{"compound": "rhombohedral ordered YAs0.5Sb0.5", "space_group": "R-3m, No. 166", "system": "Pb_Y center, 1 in every 14 substituted", "method": "GGA-PBEsol", "substitution energy [eV]": 3.65}
{"compound": "BaCuSeF", "space_group": "P4/nmm", "system": "S substituting for F, 1 in 8", "method": "GGA-PBEsol", "substitution energy [eV]": 5.14}
{"compound": "orthorhombic Ti5NbSi6", "space_group": "Immm, No. 71", "system": "Ge_Si center (site 1 of 3), 1 in every 12 substituted", "method": "optB88-vdW", "remark": "doubtful: it includes the strain energy of another functional's geometry", "substitution energy [eV]": 0.19}
{"compound": "triclinic Ga3In4As3Sb4", "space_group": "P1, No. 1", "system": "P_As center (next to 4 In), 1 in every 6 substituted", "method": "PET-MAD-S 1.6 (machine-learned potential)", "substitution energy [eV]": 0.07}
{"compound": "triclinic ordered Sn0.5Ge0.5S0.5Se1.5", "space_group": "P-1, No. 2", "system": "Te_Se center (site 1 of 3), 1 in every 12 substituted", "method": "OFR2", "remark": "doubtful: it includes the strain energy of another functional's geometry", "substitution energy [eV]": 0.35}
{"compound": "Ca4BiTe2Br", "space_group": "I4/mmm", "system": "Sb substituting for Te, 1 in 10", "method": "r²SCAN", "substitution energy [eV]": 2.26}
{"compound": "trigonal Ti6N", "space_group": "P-31m, No. 162", "system": "O_N center, 1 in every 4 substituted", "method": "GGA-PBEsol", "substitution energy [eV]": -1.82}
{"compound": "tetragonal Sn2Mg6Ba", "space_group": "P4/mmm, No. 123", "system": "Ag_Mg center (14-fold site), 1 in every 24 substituted", "method": "r²SCAN+SOC", "substitution energy [eV]": -0.16}
{"compound": "orthorhombic CuAgBa2", "space_group": "Pmc21, No. 26", "system": "La_Ba center (next to 4 Ag and 3 Cu), 1 in every 16 substituted", "method": "HSE", "remark": "doubtful: it includes the strain energy of another functional's geometry", "substitution energy [eV]": 0.25}
{"compound": "monoclinic MoCaSiO5", "space_group": "C2/c, No. 15", "system": "Bi_Si center, 1 in every 4 substituted", "method": "GGA-PBEsol", "substitution energy [eV]": 6.09}
{"compound": "Mn7PdN2", "space_group": "P4/mmm", "system": "S substituting for N, 1 in 8", "method": "GGA-PBEsol", "remark": "doubtful", "substitution energy [eV]": 2.46}
{"compound": "monoclinic ordered Cd0.25Zn0.75S0.75Te0.25", "space_group": "Cm, No. 8", "system": "N_S center (site 3 of 3), 1 in every 12 substituted", "method": "HSE", "substitution energy [eV]": 3.36}